Relaxed structures from a DFT study of Si on Al's site near the interface of Al2O3 on Si(001)

They can include metastable forms and reference structures, such as a clean host or a free molecule. Learned potentials proposed many of the starting structures, and made any amorphous part.

A periodic cell (Al53H4O93Si105, charge -1), relaxed in r2SCAN:
255
Lattice="10.8885 0 0 0 10.8885 0 0.0498 0.3116 31.9149" pbc="T T T"
O 4.016 7.064 0.037
O 1.091 3.921 0.083
Si 5.08 5.899 0.529
Si 5.972 10.418 0.499
Si 8.377 2.527 0.581
Si 0.074 5.305 0.644
Si 3.022 8.217 0.64
Si 7.69 8.751 0.676
Si 10.694 0.357 0.77
Si 2.476 3.072 0.846
Si 6.837 1.314 1.844
Si 1.359 6.947 1.799
Si 6.739 6.958 1.864
Si 9.444 4.144 1.964
Si 4.027 4.361 1.983
Si 4.241 9.667 1.966
Si 9.403 9.71 1.958
Si 1.366 1.461 2.099
Si 5.426 2.811 3.125
Si 8.103 5.586 3.215
Si 10.855 8.277 3.167
Si 2.814 0.094 3.297
Si 2.652 5.66 3.336
Si 8.122 0.127 3.402
Si 10.816 2.833 3.369
Si 5.453 8.251 3.366
Si 4.116 1.514 4.635
Si 6.758 4.183 4.561
Si 9.508 6.93 4.59
Si 1.354 9.617 4.578
Si 9.491 1.484 4.735
Si 1.317 4.232 4.668
Si 4.051 6.949 4.708
Si 6.789 9.623 4.732
Si 0.015 0.103 5.973
Si 5.427 0.147 6.028
Si 2.724 2.851 5.976
Si 8.123 2.874 6.003
Si 5.425 5.541 5.969
Si 10.846 5.601 6.001
Si 2.689 8.307 6.014
Si 8.19 8.263 6.016
Si 1.36 1.481 7.338
Si 4.077 4.203 7.343
Si 6.799 6.9 7.344
Si 9.553 9.646 7.349
Si 6.798 1.501 7.383
Si 9.505 4.223 7.359
Si 1.343 6.94 7.369
Si 4.054 9.666 7.367
Si 2.705 0.132 8.72
Si 8.197 0.132 8.701
Si 10.87 2.836 8.689
Si 5.425 2.865 8.71
Si 2.731 5.57 8.695
Si 8.165 5.577 8.723
Si 5.438 8.283 8.687
Si 10.892 8.308 8.718
Si 1.357 4.204 10.041
Si 6.828 9.644 10.044
Si 4.079 1.492 10.052
Si 9.536 1.484 10.104
Si 6.806 4.209 10.075
Si 4.098 6.919 10.076
Si 9.525 6.967 10.065
Si 1.349 9.659 10.102
Si 5.489 0.16 11.364
Si 2.706 2.829 11.39
Si 8.142 2.839 11.439
Si 5.503 5.598 11.443
Si 10.897 5.6 11.371
Si 2.725 8.276 11.416
Si 8.175 8.306 11.441
Si 10.886 0.125 11.484
Si 4.13 4.159 12.691
Si 9.505 4.277 12.708
Si 4.152 9.666 12.671
Si 1.376 1.503 12.819
Si 6.8 1.466 12.838
Si 1.348 6.92 12.784
Si 6.874 6.951 12.858
Si 9.491 9.663 12.858
Si 10.819 2.933 14.047
Si 2.797 5.51 13.998
Si 5.501 8.408 14.098
Si 2.832 10.972 14.059
Si 5.423 2.848 14.159
Si 8.249 5.563 14.227
Si 10.853 8.261 14.172
Si 8.129 0.139 14.276
Si 4.127 6.956 15.259
Si 1.423 4.179 15.355
Si 1.418 9.654 15.379
Si 9.488 1.65 15.517
Si 6.801 4.186 15.529
Si 4.087 1.453 15.552
Si 9.581 6.924 15.697
Si 6.752 9.661 15.713
Si 0.451 0.598 16.416
Si 2.147 2.274 16.546
Si 5.669 5.895 16.643
Si 2.659 8.12 16.62
Si 0.513 5.79 16.758
Si 7.949 2.732 17.017
Si 7.955 8.083 17.034
Si 5.597 0.419 17.073
O 1.567 6.999 17.209
O 6.83 6.886 17.329
O 6.971 1.378 17.503
H 4.863 5.362 17.76
O 3.595 8.715 17.789
H 0.149 0.334 17.857
O 2.201 2.359 18.219
O 0.44 5.019 18.213
O 8.504 8.745 18.408
O 8.273 3.35 18.457
O 5.217 0.368 18.725
Al 1.117 3.62 19.235
Al 1.65 0.857 19.264
O 1.541 10.031 19.292
Al 7.048 0.904 19.377
Al 3.748 8.29 19.449
O 8.811 0.624 19.595
O 2.564 4.677 19.556
O 5.451 7.638 19.599
O 0.394 2.052 19.725
Al 1.204 6.055 19.704
O 5.502 4.693 19.822
O 7.964 5.636 19.838
Al 8.671 9.658 19.923
Al 6.303 6.185 19.988
O 2.281 7.477 20.011
Al 7.63 3.795 20.113
O 10.723 7.213 20.069
O 6.608 2.292 20.32
Al 0.885 8.782 20.345
O 6.929 10.195 20.329
Al 4.49 0.213 20.401
O 2.953 1.067 20.473
Al 3.964 4.433 20.545
Al 9.855 1.614 20.63
O 0.368 4.682 20.585
Al 9.144 6.672 20.67
O 4.31 9.412 20.709
O 10.2 9.645 20.806
Al 6.053 8.729 20.965
O 9.089 3.157 21.133
O 8.104 8.136 21.076
O 4.201 3.056 21.62
O 6.155 6.623 21.764
O 5.24 0.747 21.942
Al 2.922 1.879 22.043
O 3.458 5.5 21.982
O 10.599 0.941 22.085
Al 5.9 2.508 22.062
O 6.969 4.065 22.065
Al 10.447 4.499 22.11
O 1.408 9.196 22.1
O 9.11 5.734 22.207
O 1.633 3.094 22.376
Al 10.691 10.033 22.526
Al 4.701 6.473 22.727
O 6.253 9.15 22.736
O 7.41 1.679 22.909
Al 8.241 8.456 22.876
Al 6.705 10.942 22.921
Al 8.372 3.134 22.955
Al 2.22 4.655 22.952
O 0.763 5.615 23.039
Al 7.266 5.59 23.086
O 4.024 7.968 23.247
O 10.026 8.297 23.155
O 2.227 0.843 23.27
O 8.385 10.216 23.294
Al 0.523 1.904 23.415
O 10.127 3.227 23.39
Al 2.462 8.759 23.39
Al 0.057 7.001 23.926
O 7.69 7.163 23.949
O 5.331 2.74 23.984
O 5.53 5.586 23.976
O 8.014 4.369 24.314
Al 5.012 9.183 24.266
O 10.848 10.713 24.286
O 3.021 4.195 24.449
O 5.752 10.833 24.5
O 1.506 7.833 24.564
Al 4.796 4.223 24.702
O 3.211 9.73 24.737
Al 9.21 10.443 24.862
Al 2.126 0.438 25.034
Al 5.111 1.428 25.106
O 1.09 2.096 25.161
O 10.301 6.171 25.341
O 3.461 1.561 25.646
Al 8.914 5.085 25.617
Al 7.44 7.696 25.628
O 5.753 8.304 25.632
O 8.643 9.005 25.743
Al 2.363 3.125 25.811
O 8.52 0.547 26.186
Al 2.071 8.492 26.164
O 4.564 4.353 26.481
O 7.767 6.141 26.457
O 1.53 10.259 26.495
O 5.9 2.01 26.603
O 1.899 4.91 26.66
O 3.515 7.46 26.736
O 9.913 4.328 26.89
Al 0.317 5.808 26.903
Al 3.509 5.735 27.045
Al 7.411 1.408 27.212
O 0.82 7.594 27.15
Al 5.232 8.156 27.412
Al 8.233 9.805 27.363
O 2.779 2.876 27.674
Al 4.744 2.857 27.708
O 7.234 8.346 27.69
Al 0.431 10.938 27.708
O 10.908 1.692 27.839
Al 9.838 3 28.041
O 9.959 9.813 27.989
O 8.107 2.659 28.193
Al 7.616 6.648 28.176
O 5.675 6.562 28.256
O 4.677 9.472 28.341
O 7.058 10.936 28.255
Al 10.665 8.219 28.43
Al 1.934 4.284 28.628
O 9.423 7.028 28.584
O 0.556 5.385 28.7
O 4.362 1.369 28.811
O 3.393 5.282 28.808
O 5.683 3.766 28.945
Al 2.616 1.597 28.958
Al 5.434 10.788 29.127
O 1.727 10.942 29.115
O 7.982 5.278 29.284
Al 5.061 5.387 29.414
Al 7.377 3.65 29.521
Al 9.818 5.542 29.591
O 9.977 3.666 29.71
O 1.673 2.864 29.832
O 0.653 8.65 29.837
Si 1.382 9.922 30.418
O 5.665 10.914 30.845
Al 0.238 3.074 30.872
O 5.547 5.523 31.043
O 7.643 3.116 31.124
O 10.278 6.029 31.194
H 8.184 8.68 31.212
O 2.667 9.491 31.265
O 0.45 10.909 31.298
H 3.253 2.778 31.613
O 9.981 2.049 31.907

A periodic cell (Al53H4O93Si105, charge -1), relaxed in r2SCAN:
255
Lattice="10.8885 0 0 0 10.8885 0 0.0498 0.3116 31.9149" pbc="T T T"
O 1.423 4.25 0.086
O 9.95 2.416 0.215
O 4.108 6.961 0.172
Si 0.126 10.71 0.224
Si 0.189 5.292 0.548
Si 6.038 10.437 0.473
Si 8.39 2.766 0.568
Si 5.176 5.786 0.565
Si 3.117 8.163 0.624
Si 7.737 8.722 0.63
Si 2.53 3.143 0.674
Si 1.313 1.401 1.723
Si 6.926 1.364 1.779
Si 1.391 6.968 1.759
Si 9.549 9.667 1.79
Si 6.81 6.947 1.854
Si 4.288 9.687 1.913
Si 4.098 4.256 1.984
Si 9.497 4.295 1.977
Si 2.798 0.171 3.126
Si 5.542 2.797 3.138
Si 0.034 8.302 3.144
Si 10.881 2.804 3.189
Si 8.257 0.125 3.254
Si 2.713 5.639 3.264
Si 8.193 5.677 3.277
Si 5.504 8.268 3.314
Si 4.143 1.508 4.542
Si 6.843 4.214 4.545
Si 1.424 9.676 4.499
Si 9.577 1.496 4.622
Si 1.369 4.193 4.556
Si 4.096 6.949 4.638
Si 9.583 7.001 4.609
Si 6.893 9.646 4.621
Si 0.076 0.128 5.92
Si 5.493 0.142 5.931
Si 2.774 2.867 5.914
Si 8.204 2.877 5.942
Si 0.037 5.577 5.933
Si 5.48 5.561 5.934
Si 2.744 8.335 5.942
Si 8.24 8.325 6.004
Si 1.419 1.498 7.293
Si 6.848 1.512 7.31
Si 4.121 4.222 7.297
Si 9.565 4.233 7.311
Si 6.85 6.928 7.308
Si 1.402 6.951 7.302
Si 4.122 9.675 7.304
Si 9.609 9.695 7.324
Si 2.765 0.139 8.672
Si 8.234 0.16 8.673
Si 0.041 2.857 8.66
Si 5.481 2.88 8.662
Si 2.778 5.591 8.66
Si 8.214 5.589 8.681
Si 0.056 8.319 8.673
Si 5.487 8.305 8.663
Si 4.126 1.51 10.009
Si 1.404 4.231 10.01
Si 6.851 4.227 10.038
Si 4.14 6.939 10.046
Si 9.57 6.982 10.026
Si 6.87 9.67 10.018
Si 9.575 1.513 10.07
Si 1.402 9.671 10.058
Si 5.525 0.18 11.348
Si 0.036 0.136 11.448
Si 2.751 2.849 11.363
Si 8.181 2.865 11.424
Si 0.047 5.617 11.353
Si 5.542 5.61 11.42
Si 2.767 8.296 11.402
Si 8.217 8.322 11.418
Si 4.164 4.179 12.677
Si 9.542 4.298 12.698
Si 4.186 9.691 12.663
Si 1.409 1.519 12.788
Si 6.833 1.488 12.822
Si 1.385 6.936 12.768
Si 6.908 6.969 12.837
Si 9.528 9.682 12.836
Si 10.849 2.943 14.041
Si 2.828 5.523 13.998
Si 5.535 8.425 14.093
Si 2.857 10.996 14.056
Si 5.45 2.867 14.156
Si 8.278 5.58 14.221
Si 10.883 8.279 14.161
Si 8.157 0.153 14.263
Si 4.154 6.978 15.256
Si 1.445 4.194 15.355
Si 1.438 9.678 15.37
Si 9.504 1.666 15.512
Si 6.826 4.206 15.527
Si 4.101 1.48 15.559
Si 9.603 6.948 15.686
Si 6.775 9.689 15.711
Si 0.459 0.61 16.419
Si 2.154 2.29 16.573
Si 5.694 5.918 16.646
Si 2.677 8.141 16.619
Si 0.523 5.804 16.757
Si 7.956 2.744 17.031
Si 7.984 8.114 17.035
Si 5.599 0.439 17.088
O 1.58 7.016 17.166
O 6.854 6.923 17.29
O 6.979 1.389 17.503
H 4.903 5.373 17.766
O 3.599 8.723 17.8
H 0.147 0.337 17.852
O 2.17 2.369 18.239
O 0.441 5.038 18.206
O 8.534 8.766 18.405
O 8.275 3.371 18.462
O 5.194 0.393 18.72
Al 1.64 0.867 19.311
Al 1.069 3.632 19.274
O 1.516 10.046 19.299
Al 7.044 0.912 19.399
Al 3.744 8.288 19.464
O 8.803 0.634 19.615
O 2.51 4.68 19.606
O 5.448 7.638 19.609
Al 1.17 6.069 19.741
O 0.375 2.05 19.763
O 5.433 4.716 19.823
O 7.925 5.643 19.853
Al 8.662 9.664 19.943
Al 6.263 6.177 20.049
O 2.259 7.489 20.003
Al 7.626 3.795 20.138
O 10.695 7.236 20.085
O 6.582 2.306 20.316
O 6.91 10.19 20.287
Al 4.484 0.225 20.423
Al 0.868 8.801 20.374
O 2.943 1.075 20.504
Al 3.923 4.447 20.584
O 0.28 4.706 20.571
Al 9.839 1.602 20.681
Al 9.114 6.681 20.69
O 4.302 9.421 20.708
O 10.188 9.674 20.832
Al 6.046 8.743 20.978
O 9.06 3.146 21.144
O 8.081 8.151 21.089
O 4.182 3.063 21.638
O 6.116 6.63 21.802
O 5.244 0.747 21.951
O 3.425 5.524 22.004
Al 2.897 1.906 22.075
Al 5.876 2.509 22.087
O 6.938 4.072 22.06
Al 10.422 4.54 22.132
O 1.394 9.199 22.124
O 10.564 0.95 22.158
O 9.069 5.741 22.216
O 1.597 3.137 22.341
Al 10.674 10.029 22.573
O 6.255 9.167 22.745
Al 4.666 6.482 22.778
O 7.392 1.69 22.919
Al 8.202 8.466 22.911
Al 8.351 3.146 22.963
Al 2.192 4.677 22.98
O 0.739 5.65 23.036
Al 6.693 10.954 22.987
Al 7.22 5.589 23.115
O 9.996 8.292 23.162
O 2.181 0.903 23.308
O 3.994 7.987 23.273
O 8.387 10.227 23.342
Al 0.519 1.978 23.422
O 10.106 3.272 23.39
Al 2.423 8.769 23.446
O 5.277 2.709 24.005
O 5.486 5.556 24.002
Al 10.916 7.015 23.967
O 7.647 7.161 23.97
O 7.973 4.363 24.306
Al 4.958 9.194 24.312
O 2.984 4.146 24.434
O 10.891 10.627 24.35
O 5.699 10.836 24.524
O 1.474 7.837 24.613
Al 4.741 4.194 24.738
O 3.164 9.767 24.751
Al 9.23 10.406 24.917
Al 1.986 0.426 25.086
Al 4.981 1.404 25.129
O 0.998 2.126 25.18
O 10.254 6.179 25.355
Al 8.875 5.082 25.605
O 3.344 1.564 25.707
Al 7.396 7.679 25.667
O 5.703 8.287 25.651
O 8.616 8.975 25.767
Al 2.277 3.152 25.87
O 8.502 0.526 26.191
Al 2.011 8.452 26.252
O 4.467 4.3 26.512
O 7.71 6.099 26.453
O 5.789 1.946 26.616
O 1.85 4.911 26.562
O 1.488 10.215 26.598
O 9.89 4.265 26.803
O 3.467 7.412 26.777
Al 0.288 5.742 26.914
Al 3.401 5.678 27.101
Al 7.317 1.339 27.167
O 0.784 7.528 27.211
Al 5.175 8.094 27.434
Al 8.207 9.75 27.405
Al 4.65 2.801 27.742
O 7.202 8.285 27.692
O 2.674 2.877 27.789
O 10.875 1.603 27.858
Al 9.761 2.901 27.886
Al 0.404 10.839 27.884
O 9.91 9.72 28.048
O 8.017 2.619 28.086
Al 7.58 6.587 28.182
O 7.001 10.879 28.233
O 5.63 6.508 28.271
O 4.639 9.421 28.353
Al 10.626 8.132 28.506
O 9.396 6.924 28.575
O 0.518 5.278 28.694
O 4.283 1.31 28.833
O 5.634 3.701 28.947
Al 1.874 4.198 28.9
O 3.331 5.233 28.878
Al 2.539 1.537 29.044
Al 5.384 10.746 29.126
O 7.925 5.22 29.269
O 1.696 10.863 29.269
Al 5.037 5.322 29.43
O 9.845 3.536 29.547
Al 7.357 3.582 29.481
Al 9.775 5.408 29.583
O 0.616 8.585 29.906
O 1.537 2.743 29.964
Al 10.726 2.434 30.58
Si 1.427 9.775 30.588
O 10.422 0.723 30.719
O 5.699 10.908 30.829
O 5.576 5.469 31.042
O 7.558 3.167 31.133
O 2.861 9.246 31.113
O 10.27 5.957 31.153
H 8.161 8.627 31.154
H 3.434 2.955 31.468

A periodic cell (Al53H4O93Si105, charge +1), relaxed in r2SCAN:
255
Lattice="10.8885 0 0 0 10.8885 0 0.0498 0.3116 31.9149" pbc="T T T"
O 9.929 1.742 0.016
O 1.087 3.905 0.082
O 4.019 7.058 0.055
Si 5.087 5.888 0.504
Si 5.963 10.415 0.474
Si 8.378 2.541 0.553
Si 0.078 5.297 0.617
Si 3.019 8.218 0.619
Si 7.686 8.743 0.644
Si 10.702 0.353 0.748
Si 2.475 3.061 0.812
Si 6.835 1.308 1.827
Si 1.359 6.947 1.779
Si 6.744 6.957 1.847
Si 9.394 9.701 1.938
Si 9.452 4.147 1.954
Si 4.027 4.346 1.958
Si 4.235 9.665 1.951
Si 1.366 1.465 2.091
Si 5.453 2.819 3.124
Si 8.106 5.586 3.212
Si 10.862 8.29 3.16
Si 2.812 0.09 3.293
Si 2.655 5.652 3.32
Si 8.12 0.124 3.394
Si 10.825 2.839 3.373
Si 5.457 8.255 3.353
Si 4.123 1.515 4.61
Si 6.767 4.192 4.563
Si 9.507 6.94 4.573
Si 1.357 9.623 4.576
Si 9.491 1.482 4.719
Si 1.327 4.239 4.66
Si 4.05 6.949 4.686
Si 6.79 9.622 4.719
Si 0.016 0.102 5.976
Si 5.436 0.143 6.021
Si 2.727 2.859 5.968
Si 8.122 2.878 6.003
Si 5.426 5.547 5.968
Si 10.856 5.601 5.992
Si 2.692 8.308 6.01
Si 8.185 8.272 6.013
Si 1.367 1.481 7.335
Si 4.077 4.209 7.342
Si 6.799 6.905 7.344
Si 6.799 1.501 7.381
Si 9.503 4.231 7.352
Si 1.346 6.942 7.367
Si 9.55 9.65 7.351
Si 4.056 9.668 7.363
Si 2.706 0.129 8.724
Si 8.193 0.131 8.708
Si 10.877 2.846 8.689
Si 5.43 2.871 8.715
Si 2.729 5.572 8.702
Si 8.162 5.578 8.727
Si 5.44 8.292 8.696
Si 10.894 8.312 8.724
Si 1.357 4.21 10.044
Si 4.078 1.496 10.05
Si 9.536 1.489 10.099
Si 6.808 4.213 10.081
Si 4.097 6.923 10.078
Si 9.524 6.967 10.066
Si 1.351 9.661 10.105
Si 6.825 9.651 10.052
Si 5.485 0.165 11.376
Si 2.706 2.834 11.397
Si 8.143 2.843 11.449
Si 10.894 5.601 11.382
Si 2.725 8.28 11.429
Si 10.883 0.126 11.49
Si 5.501 5.599 11.453
Si 8.175 8.308 11.451
Si 4.128 4.162 12.699
Si 9.506 4.277 12.72
Si 4.149 9.671 12.683
Si 1.375 1.503 12.822
Si 6.801 1.468 12.847
Si 1.348 6.92 12.793
Si 6.872 6.953 12.867
Si 9.49 9.665 12.866
Si 2.796 5.509 14.015
Si 10.819 2.931 14.063
Si 5.501 8.412 14.112
Si 2.826 10.974 14.075
Si 5.419 2.85 14.171
Si 8.245 5.561 14.241
Si 10.85 8.262 14.184
Si 8.127 11.024 14.287
Si 4.123 6.961 15.267
Si 1.421 4.179 15.37
Si 1.407 9.662 15.39
Si 9.481 1.648 15.525
Si 6.794 4.187 15.54
Si 4.084 1.455 15.565
Si 9.578 6.922 15.705
Si 6.749 9.666 15.726
Si 0.435 0.596 16.436
Si 2.143 2.27 16.571
Si 2.655 8.127 16.631
Si 5.66 5.896 16.657
Si 0.507 5.788 16.776
Si 7.942 2.731 17.033
Si 7.956 8.086 17.043
Si 5.592 0.422 17.095
O 1.558 7.005 17.187
O 6.831 6.889 17.307
O 6.968 1.377 17.503
H 4.854 5.362 17.771
O 3.603 8.713 17.788
H 0.123 0.325 17.867
O 2.202 2.351 18.232
O 0.442 5.014 18.218
O 8.512 8.751 18.404
O 8.276 3.359 18.458
O 5.208 0.367 18.729
Al 1.655 0.852 19.298
Al 1.111 3.618 19.261
O 1.54 10.03 19.274
Al 7.052 0.901 19.397
Al 3.761 8.282 19.452
O 8.813 0.625 19.596
O 2.559 4.673 19.564
O 5.465 7.638 19.583
O 0.392 2.046 19.73
Al 1.207 6.052 19.732
O 5.494 4.698 19.816
O 7.963 5.639 19.838
Al 8.675 9.658 19.93
Al 6.301 6.182 20.001
O 2.285 7.477 19.999
Al 7.634 3.798 20.128
O 10.726 7.212 20.071
O 6.607 2.296 20.319
Al 0.889 8.784 20.344
O 6.928 10.191 20.321
Al 4.493 0.202 20.419
O 2.958 1.059 20.49
Al 9.853 1.61 20.643
Al 3.963 4.434 20.551
O 0.36 4.68 20.592
Al 9.145 6.672 20.675
O 4.316 9.4 20.714
O 10.207 9.651 20.802
Al 6.062 8.718 20.971
O 9.09 3.155 21.137
O 8.108 8.14 21.074
O 4.204 3.056 21.619
O 6.15 6.638 21.763
O 5.247 0.745 21.948
O 3.457 5.504 21.983
O 10.601 0.94 22.096
Al 2.93 1.884 22.055
Al 5.901 2.509 22.067
O 6.97 4.07 22.062
Al 10.444 4.504 22.121
O 1.415 9.196 22.094
O 9.106 5.734 22.209
O 1.637 3.099 22.377
Al 10.698 10.03 22.529
Al 4.699 6.477 22.731
O 6.265 9.152 22.739
O 7.411 1.682 22.911
Al 8.241 8.462 22.877
Al 6.711 10.944 22.933
Al 8.374 3.135 22.961
Al 2.22 4.66 22.956
O 0.762 5.62 23.038
Al 7.267 5.591 23.089
O 4.027 7.974 23.25
O 10.028 8.299 23.151
O 2.228 0.847 23.274
O 8.394 10.221 23.299
Al 0.526 1.913 23.414
O 10.128 3.232 23.395
Al 2.463 8.759 23.391
Al 0.057 7.005 23.926
O 7.693 7.164 23.946
O 5.325 2.739 23.98
O 5.532 5.587 23.975
O 8.011 4.369 24.316
Al 5.013 9.184 24.269
O 10.866 10.696 24.294
O 3.02 4.199 24.453
O 5.753 10.832 24.506
O 1.507 7.831 24.565
Al 4.798 4.224 24.701
O 3.207 9.728 24.744
Al 9.223 10.435 24.864
Al 2.114 0.432 25.031
Al 5.101 1.426 25.1
O 1.079 2.095 25.165
O 10.302 6.175 25.342
O 3.453 1.559 25.648
Al 8.913 5.09 25.613
Al 7.441 7.696 25.621
O 5.756 8.307 25.637
O 8.646 9.002 25.749
Al 2.359 3.12 25.801
O 8.54 0.545 26.192
Al 2.077 8.495 26.16
O 4.565 4.354 26.481
O 7.768 6.145 26.457
O 1.528 10.259 26.5
O 5.898 2.007 26.594
O 1.896 4.912 26.666
O 3.518 7.461 26.735
O 9.91 4.335 26.893
Al 0.317 5.813 26.899
Al 3.509 5.737 27.035
Al 7.41 1.404 27.194
O 0.826 7.594 27.158
Al 5.231 8.155 27.41
Al 8.231 9.803 27.362
O 2.773 2.877 27.666
Al 4.74 2.854 27.692
O 7.231 8.352 27.706
Al 0.419 10.939 27.69
O 10.928 1.698 27.863
Al 9.837 2.996 28.023
O 9.957 9.815 28.002
O 8.109 2.651 28.184
Al 7.614 6.654 28.171
O 7.052 10.94 28.248
O 5.679 6.56 28.253
Al 10.665 8.219 28.428
O 4.667 9.46 28.356
Al 1.937 4.285 28.605
O 9.422 7.029 28.588
O 0.551 5.372 28.707
O 4.353 1.365 28.801
O 3.393 5.282 28.805
Al 2.606 1.589 28.928
O 5.682 3.754 28.941
Al 5.428 10.79 29.101
O 1.725 10.93 29.107
O 7.977 5.277 29.282
Al 5.064 5.377 29.39
Al 7.378 3.646 29.495
Al 9.811 5.537 29.571
O 9.957 3.654 29.71
O 1.684 2.857 29.837
O 0.638 8.639 29.858
Si 1.384 9.917 30.394
Al 0.237 3.064 30.835
O 5.662 10.919 30.832
O 5.546 5.515 31.029
O 7.628 3.124 31.118
O 10.263 6.018 31.19
H 8.189 8.674 31.187
O 2.664 9.494 31.262
O 0.464 10.916 31.293
H 3.268 2.747 31.605
